Calculated properties

We ran optB88-vdW on rev-vdW-DF2 geometries on an ordered monolayer of the phosphonic acid C11H23O3P (R-PO(OH)2 → RPO3H* + ½ H2, R = undec-10-enyl) on clean copper (111) surface (Γ = 4.55 molecules nm⁻², 1/cell) (remark: not checked against measurements; noisy by about 0.05 eV) and found that its work function of the bare surface is 5.06 eV.
We ran optB88-vdW on rev-vdW-DF2 geometries on an ordered monolayer of the phosphonic acid C18H39O3P (R-PO(OH)2 → RPO3H* + ½ H2, R = octadecyl) on bare Au(111) (4.58 molecules per nm², 1 per cell) (remark: not checked against measurements; noisy by about 0.05 eV; without the herringbone reconstruction) and found that its work function of the bare surface is 5.46 eV.
When an ordered monolayer of the carboxylic acid C9H18O2 (R-COOH → RCOO* + ½ H2, R = octyl) on clean cobalt (0001) surface (Γ = 5.44 molecules nm⁻², 2/cell) is calculated with optB88-vdW on rev-vdW-DF2 geometries (remark: not checked against measurements; noisy by about 0.05 eV), the work function of the bare surface is 5.23 eV.
When an ordered monolayer of the carboxylic acid C11H5F17O2 (R-COOH → RCOO* + ½ H2, R = 1H,1H,2H,2H-perfluorodecyl) on bare Mo(110) (2.38 molecules per nm², 1 per cell) is calculated with optB88-vdW on rev-vdW-DF2 geometries (remark: not checked against measurements; noisy by about 0.05 eV), the work function of the bare surface is 4.85 eV.
When an ordered monolayer of the thiol C11H24S (R-SH → RS* + ½ H2, R = undecyl) on clean silver (111) surface (Γ = 4.63 molecules nm⁻², 1/cell) is calculated with optB88-vdW on rev-vdW-DF2 geometries (remark: not checked against measurements; noisy by about 0.05 eV), the work function of the bare surface is 4.80 eV.
When an ordered monolayer of the phosphonic acid C6H7O3P (R-PO(OH)2 → RPO3H* + ½ H2, R = phenyl) on bare Ta(110) (3.72 molecules per nm², 2 per cell) is calculated with optB88-vdW on rev-vdW-DF2 geometries (remark: not checked against measurements; noisy by about 0.05 eV), the work function of the bare surface is 4.98 eV.
When an ordered monolayer of the thiol C2H6S (R-SH → RS* + ½ H2, R = ethyl) on clean TiN(100) surface (Γ = 3.2 molecules nm⁻², 2/cell) is calculated with optB88-vdW on rev-vdW-DF2 geometries (remark: not checked against measurements; noisy by about 0.05 eV), the work function of the bare surface is 3.19 eV.
We ran optB88-vdW on rev-vdW-DF2 geometries on an ordered monolayer of the alkyne C6H10 (R-C≡CH → RCC* + ½ H2, R = butyl) on bare W(110) (4.72 molecules per nm², 1 per cell) (remark: not checked against measurements; noisy by about 0.05 eV) and found that its work function of the bare surface is 5.07 eV.
When an ordered monolayer of the thiol C8H18S (R-SH → RS* + ½ H2, R = octyl) on bare Pt(111) (4.28 molecules per nm², 2 per cell) is calculated with optB88-vdW on rev-vdW-DF2 geometries (remark: not checked against measurements; noisy by about 0.05 eV), the work function of the bare surface is 5.99 eV.
We ran optB88-vdW on rev-vdW-DF2 geometries on an ordered monolayer of the alcohol C12H26O (R-OH → RO* + ½ H2, R = dodecyl) on clean ruthenium (0001) surface (Γ = 5.29 molecules nm⁻², 1/cell) (remark: not checked against measurements; noisy by about 0.05 eV) and found that its work function of the bare surface is 5.31 eV.